DFT results

1. YCl3, sheet, +1.5% biaxial strain in its plane: DFT-r2SCAN E_vac − E_CBM 3.1 eV